Calculated properties

nevskite (BiSe) (P-3m1) | PBE+D3(BJ) | unit-cell edge length a: 4.217 Å | c: 22.61 Å | mass per unit volume: 8.238 g cm⁻³ | avg. NN distance r$_{NN}$: 2.933 Å | smallest first-neighbour distance of selenium: 2.869 Å | distance from selenium to the furthest atom in its first coordination sphere: 3.086 Å [experimental value: a = 5.99 Å (298 K), density = 8.4 g/cm³ (hexagonal)]
Ni$_2$Ga (P6$_3$/mmc, #194) | PBEsol | unit-cell edge length a: 3.992 Å | c: 4.952 Å | mass per unit volume: 9.091 g cm⁻³ | avg. NN distance r$_{NN}$: 2.362 Å [experimental value: a = 3.99, c = 4.97 Å (B8)]
NbNO (I4$_1$md, #109), +1.5% (001) biaxial strain | PBEsol | unit-cell edge length a: 3.962 Å | c: 9.963 Å | mass per unit volume: 5.220 g cm⁻³ | avg. NN distance r$_{NN}$: 1.931 Å | smallest first-neighbour distance of niobium: 1.903 Å | distance from niobium to the furthest atom in its first coordination sphere: 2.066 Å
Ge2Si (Pmn21), -1.5% uniaxial strain along [001] | LDA | unit-cell edge length a: 3.939 Å | b-axis lattice constant: 11.83 Å | c: 5.448 Å | mass per unit volume: 4.537 g cm⁻³ | avg. NN distance r$_{NN}$: 2.384 Å | smallest first-neighbour distance of germanium: 2.374 Å
Sn$_3$PbSe$_2$Te$_2$ (I4/mmm, #139), +1.5% (001) biaxial strain | LDA | unit-cell edge length a: 6.188 Å | mass per unit volume: 6.949 g cm⁻³ | distance from selenium to the furthest atom in its first coordination sphere: 3.094 Å | lattice strain Δd/d$_0$ of the (001) planes: -0.131 %
CdZnTiSe4 (I-4), -3% biaxial strain in the (001) plane | PBEsol | unit-cell edge length a: 5.401 Å | c: 11.81 Å | mass per unit volume: 5.223 g cm⁻³ | avg. NN distance r$_{NN}$: 2.432 Å | smallest first-neighbour distance of selenium: 2.392 Å | distance from selenium to the furthest atom in its first coordination sphere: 2.621 Å
Ag$_5$NiF$_8$ (R$\bar{3}$m, #166) | PBE+U | unit-cell edge length a: 6.803 Å | c: 17.28 Å
HfZrTiN$_3$ (P$\bar{6}$m2, #187), +0.5% (0001) biaxial strain | PBE | unit-cell edge length a: 3.120 Å | c: 16.04 Å | mass per unit volume: 8.832 g cm⁻³ | avg. NN distance r$_{NN}$: 2.229 Å | smallest first-neighbour distance of titanium: 2.200 Å | distance from titanium to the furthest atom in its first coordination sphere: 2.205 Å
Ba$_3$SnS$_4$ (Pm$\bar{3}$m, #221) | PBEsol | unit-cell edge length a: 6.229 Å | mass per unit volume: 4.527 g cm⁻³ | avg. NN distance r$_{NN}$: 3.115 Å
CdPtCl$_6$ (R$\bar{3}$m, #166) | rev-vdW-DF2 | unit-cell edge length a: 10.96 Å | c: 6.648 Å | mass per unit volume: 3.749 g cm⁻³ | avg. NN distance r$_{NN}$: 2.383 Å
Sn$_2$Ge$_2$P$_2$IBr, free-standing 2D crystal | PBEsol | unit-cell edge length a: 3.874 Å | b-axis lattice constant: 4.480 Å | avg. NN distance r$_{NN}$: 2.601 Å | thickness between the outermost atoms: 9.130 Å | smallest first-neighbour distance of phosphorus: 2.386 Å | distance from phosphorus to the furthest atom in its first coordination sphere: 2.698 Å
B$_3$As$_2$Sb (P3m1, #156), under uniaxial strain of -2.4% in the [0001] direction | PBEsol | unit-cell edge length a: 3.503 Å | c: 8.358 Å | mass per unit volume: 5.684 g cm⁻³ | avg. NN distance r$_{NN}$: 2.069 Å | smallest first-neighbour distance of arsenic: 2.021 Å | distance from arsenic to the furthest atom in its first coordination sphere: 2.119 Å